DFT results

- NbYO4 (P2/c, No. 13): MACE-MPA-0 (machine-learned potential) min. optical phonon freq. at Γ (imag. as negative) 128.4 1/cm
- Al2NiPt (P21, No. 4): PET-OMat-S (machine-learned potential) min. optical phonon freq. at Γ (imag. as negative) 103.4 1/cm
- Hg2AsI (R3m, No. 160): PET-OMAD-S (machine-learned potential) min. optical phonon freq. at Γ (imag. as negative) 21.18 1/cm
- Al2CuCo (Cmmm, No. 65): DFT (LDA) min. optical phonon freq. at Γ (imag. as negative) -61.27 1/cm
- ZrHf2S3Se3 (Cm, No. 8): PET-OMAD-S+D3(BJ) (machine-learned potential) min. optical phonon freq. at Γ (imag. as negative) 60.81 1/cm
- Ti3S4 (P63/m): PET-MAD-S 1.6 (machine-learned potential) min. optical phonon freq. at Γ (imag. as negative) 108.1 1/cm
- LaRbCl4 (R-3m, No. 166): PET-OMAD-S (machine-learned potential) min. optical phonon freq. at Γ (imag. as negative) 74.77 1/cm
- PtNiGeSi (Pmn21): DFT-PBEsol min. optical phonon freq. at Γ (imag. as negative) 74.43 1/cm
- NiAg2Al5 (Pmm2): EAM (force field) (remark: doubtful: it relaxed to a cell whose proportions differ from the given one's by over 8%) min. optical phonon freq. at Γ (imag. as negative) 45.33 1/cm
- In4CuAg (I422, No. 97): DFT-PBEsol min. optical phonon freq. at Γ (imag. as negative) 63.00 1/cm
- half-Heusler PtHfGe: DFT-PBEsol min. optical phonon freq. at Γ (imag. as negative) 172.1 1/cm, average ε_∞ 16.91, directionally averaged long-wavelength refractive index 4.112, optical anisotropy Δn (n_e − n_o) 0.000
- AgCuAl (I4mm): DFT-PBE min. optical phonon freq. at Γ (imag. as negative) 134.2 1/cm